Simulation summary

formula, system, method, remark, result
amorphous oxide with a metal composition of In:Ga:Zn = 4:2:3, nearest metal to an H on metal at an O vacancy holding one H (charge -1; with two electrons trapped on metals), LAK ΔSCF on r²SCAN geometries, "not checked against measurements; a learned potential made the glass; without the cell's charged background, about 0.2 eV higher per unit of positive charge; most sites may ionize in a larger cell; most sites are probably less stable than at charge +1", "site-averaged Zn 2p CLS (8 Zn sites, site BE minus mean Zn BE in the defect-free film) -0.11 eV; lowest shift in Zn 2p core-electron binding energy (ΔCEBE) among 8 zinc sites, measured from the zinc mean in the defect-free film -0.33 eV; maximum ΔE_B(Zn 2p) over 8 Zn-occupied sites, referenced to the mean for Zn in the defect-free film 0.18 eV"
cubic SeZn, "V_Se defect, charge 0, atom: Zn with 3 Se at 2.52 to 2.60 Å and 2 Zn at 2.92 to 2.93 Å, 1.9 Å from the defect", HSE06 ΔSCF on r²SCAN geometries, "such values missed their lab check, which had only other elements", Zn 2p core-electron binding energy shift (ΔCEBE) relative to the pristine lattice 0.05 eV
amorphous In-Zn oxide (In:Zn = 1:3), "Zn atom (with a share of the trapped electrons; neighbours O at 1.92 and 1.94 Å; nearest metal Zn at 2.39 Å; 1.74 Å from the defect) at an O vacancy with one H 3.9 Å away (charge -1; as H on metal; the missing O was bonded to 1 In and 3 Zn; the metals nearest to the vacant site are Zn at 1.5 Å, Zn at 1.7 Å, Zn at 1.8 Å, Zn at 2.6 Å and Zn at 2.9 Å)", r²SCAN ΔSCF, "not checked against measurements; a learned potential made the glass; metals trap two of the electrons, and in HSE06 such forms are almost never as stable as charge +1; without the cell's charged background, about 0.2 eV higher per unit of positive charge", Zn 2p binding energy relative to the average for zinc in the defect-free film 0.51 eV
amorphous oxide with a metal composition of In:Ga:Zn = 3:1:1, "Zn atom (neighbours O at 1.99, 2.01 and 2.04 Å; H at 1.63 Å; nearest metal Zn at 3.16 Å; 1.63 Å from the defect) at interstitial H (charge -1; as H on metal; nearest metals Zn at 1.6 Å, In at 2.3 Å, In at 2.6 Å, Zn at 3.7 Å and Ga at 3.7 Å)", r²SCAN ΔSCF, "not checked against measurements; a learned potential made the glass; usually not the lowest form at this charge; includes a lasting rearrangement of the glass; without the cell's charged background, about 0.2 eV higher per unit of positive charge", Zn 2p binding energy relative to the average for zinc in the defect-free film 0.01 eV
amorphous ternary oxide containing indium and zinc in a mole ratio of 1 to 1, "Zn atom (with a share of the trapped electrons; neighbours O at 1.98, 1.98 and 2.12 Å; nearest metal Zn at 2.50 Å; 2.16 Å from the defect) at an O vacancy holding one H (charge -1; as H on metal; the missing O was bonded to 1 In and 3 Zn; nearest metals Zn at 2.2 Å, Zn at 2.2 Å, Zn at 2.2 Å, In at 2.3 Å and Zn at 2.7 Å)", r²SCAN ΔSCF, "not checked against measurements; a learned potential made the glass; it may ionize in a larger cell; metals trap two of the electrons, and in HSE06 such forms are almost never as stable as charge +1; without the cell's charged background, about 0.2 eV higher per unit of positive charge", Zn 2p binding energy relative to the average for zinc in the defect-free film 0.23 eV
amorphous In-Ga-Zn oxide (In:Ga:Zn = 1:1:4), "Zn atom (with a share of the trapped electrons; neighbours O at 2.03, 2.14, 2.21 and 2.49 Å; nearest metal Zn at 2.58 Å; 1.62 Å from the defect) at an O vacancy (charge 0; the missing O was bonded to 3 Zn; nearest metals Zn at 1.6 Å, Zn at 1.7 Å, Zn at 2.1 Å, Zn at 3.0 Å and Zn at 3.0 Å)", LAK ΔSCF on r²SCAN geometries, not checked against measurements; a learned potential made the glass, Zn 2p binding energy relative to the average for zinc in the defect-free film -0.13 eV
amorphous oxide with a metal composition of In:Ga:Zn = 2:1:3, "Zn atom (neighbours O at 1.92, 1.96 and 1.99 Å; H at 1.65 Å; nearest metal Zn at 2.59 Å; 1.65 Å from the defect) at interstitial H (charge -1; as H on metal; nearest metals Zn at 1.6 Å, Zn at 1.7 Å, Ga at 2.5 Å, Zn at 2.5 Å and Ga at 3.0 Å)", LAK ΔSCF on r²SCAN geometries, "not checked against measurements; a learned potential made the glass; usually not the lowest form at this charge; without the cell's charged background, about 0.2 eV higher per unit of positive charge", Zn 2p binding energy relative to the average for zinc in the defect-free film 0.20 eV
amorphous oxide with a metal composition of In:Ga:Zn = 2:1:1, "Zn atom (neighbours O at 1.86, 1.94, 2.05 and 2.12 Å; nearest metal Zn at 2.71 Å; 2.72 Å from the defect) at an O vacancy (charge +2; the missing O was bonded to 2 In, 1 Ga and 1 Zn; nearest metals In at 2.1 Å, Ga at 2.4 Å, In at 2.7 Å, Zn at 2.7 Å and In at 3.5 Å)", HSE06 ΔSCF on r²SCAN geometries, "not checked against measurements; a learned potential made the glass; without the cell's charged background, about 0.2 eV higher per unit of positive charge", Zn 2p binding energy relative to the average for zinc in the defect-free film -0.13 eV